- coherently strained Si0.5Ge0.5 on (001) silicon, Ge atom (bonded to 2 Si at 2.40 to 2.55 Å and 1 Ge at 2.46 Å; 2.0 Å from the defect's centre; 6.3 Å into the Si0.5Ge0.5 from the interface) at a Ge vacancy (charge 0; 4.9 Å into the Si0.5Ge0.5 from the interface) in a stack: HSE06 ΔSCF (remark: atoms' shifts narrowly missed their lab check; one small model of the interface) core-level Ge 2p binding-energy shift (relative to the same atom without the defect) -0.04 eV
- SiO2/Si0.5Ge0.5(001) stack with the Si0.5Ge0.5 coherently strained to silicon, Ge atom (bonded to 2 Si at 2.36 to 2.38 Å and 2 Ge at 2.42 to 2.43 Å; 3.3 Å from the defect's centre; 7.6 Å into the Si0.5Ge0.5 from the other interface) at interstitial H (charge +1; 8.3 Å into the Si0.5Ge0.5 from the interface) in a stack: PBEsol ΔSCF on HSE06 geometries (remark: atoms' shifts narrowly missed their lab check; one small model of the interface; the alloy is an ordered stand-in) core-level Ge 2p binding-energy shift (relative to the mean line inside the Si0.5Ge0.5 without the defect) 0.36 eV, initial-state part of the Ge 2p shift (relative to the mean line inside the Si0.5Ge0.5 without the defect) 0.35 eV, final-state (screening) part of the Ge 2p shift (relative to the mean line inside the Si0.5Ge0.5 without the defect) 0.01 eV
- model 2 of the GeO2/Ge(001) interface, Ge atom (bonded to 3 Ge at 2.46 to 2.51 Å; 0.0 Å from the defect's centre; 2.0 Å into the Ge from the interface) at a Ge dangling bond (backed by three Ge) (charge -1; 2.0 Å into the Ge from the interface) in a stack: HSE06 ΔSCF (remark: atoms' shifts narrowly missed their lab check; one small model of the interface) core-level Ge 2p binding-energy shift (relative to the mean line inside the Ge without the defect) -1.17 eV
- monoclinic zirconia in P21/c, Ga replacing Zr paired with Ge replacing Zr, charge -3, atom: Ge with 3 O at 1.94 to 2.02 Å, part of the defect: r2SCAN ΔSCF (remark: such values missed their lab check) core-level Ge 2p binding-energy shift (relative to Ge on Zr's site at charge 0) -2.24 eV, initial-state part of the Ge 2p shift (relative to Ge on Zr's site at charge 0) -2.25 eV, final-state (screening) part of the Ge 2p shift (relative to Ge on Zr's site at charge 0) 0.01 eV